- Au₉Pt₂PdTa₈Ti₁₂C₁₆ (P3̄m1, trigonal): r²SCAN (remark: with spin-orbit coupling) energy relative to competing phases 46 meV atom⁻¹
- ZnMgSbN₃ (Cmc2₁, orthorhombic): r2SCAN+rVV10 energy relative to competing phases 57 meV atom⁻¹